{"formula": "Fe2NiSi", "sg": "F-43m", "xc": "r²SCAN", "shear modulus [GPa]": 94, "Young's modulus [GPa]": 246}